Calculated properties

Crystal, Space group, Method, Result
rhombohedral Cu2ReCl6, "R-3, No. 148", r2SCAN+rVV10, mass density 4.59 g cm⁻³; decomposition energy ΔEd (compound minus competing phases) 25 meV/atom; E_coh 3.48 eV atom⁻¹
tetragonal CsAgBr2, "P4/nmm, No. 129", hybrid DFT (HSE06), theoretical minimum direct band gap 3.62 eV